DFT results

When rhombohedral MgSc2SiS6 (space group R-3) is calculated with HSE, the theoretical smallest direct gap is 2.405 eV, the shear modulus (Hill average) is 35.62 GPa, the Young's modulus (Hill average) is 91.54 GPa, the elastic constant C11 is 117.5 GPa, the elastic constant C12 is 45.18 GPa and the elastic constant C13 is 44.77 GPa. When monoclinic Cu3AgZn2Si2Te8 (space group C2) (biaxially strained by +1% in the (010) plane, cell otherwise fixed) is calculated with GLLB-SC, the theoretical smallest direct gap is 0.669 eV. When triclinic Zn6S2Te3Se (space group P1) (at a pressure of 1 GPa) is calculated with GGA-PBEsol, the theoretical smallest direct gap is 1.234 eV. We ran HISS on wurtzite ZnS and found that its theoretical smallest direct gap is 3.992 eV and its energy relative to the P3m1 structure is 2.86 meV/atom. Experiment gives it a band gap of 3.91 eV (2H, 2 K, gap at Gamma). We ran BLYP on monoclinic K4NiPdS4 (potassium nickel palladium sulfide) (space group C2/m) (-3.6% equibiaxial strain in (001)) and found that its theoretical smallest direct gap is 1.057 eV. When YOCl (space group Pmmn) is calculated with MN15, the theoretical smallest direct gap is 7.893 eV. We ran evGW@r2SCAN on tetragonal Ba2AgLiTe2F2 (space group P-4m2) (under +4.5% shear between [001] and [100]) and found that its theoretical smallest direct gap is 3.684 eV and its median energy of the optical transitions is 6.625 eV. We ran GW (G₀W₀@HSE06) on tetragonal Mg3BN3 (space group P4/mmm) (uniaxial strain ∥ [001]: +0.5%) and found that its theoretical smallest direct gap is 2.329 eV. We ran HSEsol on trigonal Ti3Si5C8 (space group P3m1) and found that its theoretical smallest direct gap is 1.839 eV. When orthorhombic Fr4AgBr3 (francium silver bromide) (space group Cmmm) is calculated with HSE, the theoretical smallest direct gap is 2.627 eV. We ran MN12-SX on Cd5ZnS4TeSe (space group Pm) and found that its theoretical smallest direct gap is 1.155 eV. We ran AM05 on tetragonal CdZrN2 (cadmium zirconium nitride) (space group I4_1/amd) (uniaxial strain ∥ [001]: +1.5%) and found that its theoretical smallest direct gap is 1.425 eV. We ran HSE on monoclinic Sr2Ge3O8 (space group C2/m) and found that its theoretical smallest direct gap is 5.029 eV. We ran WC on trigonal Mg2HgCdTe4 (magnesium mercury cadmium telluride) (space group P3m1) and found that its theoretical smallest direct gap is 0.620 eV. When C10H11NTe (space group P-1) (at 4 GPa) is calculated with r2SCAN+D3(BJ), the theoretical smallest direct gap is 2.733 eV. When rhombohedral Bi3SbTe6 (space group R-3m) (at a pressure of 6 GPa) is calculated with LDA (remark: doubtful: the gap is so narrow that the bands may be crossed or inverted), the theoretical smallest direct gap is 0.111 eV.